compound & system & functional & remark & energy change on moving the solute from a substitutional site in bulk IrAl to the most stable segregation site [eV] \\
\hline
Mo substituting for Al at the Σ5 (310)[001] symmetric tilt grain boundary in IrAl with the CsCl structure & one solute atom per 0.85 nm² & DFT-r2SCAN & not checked against measurements & -1.83 \\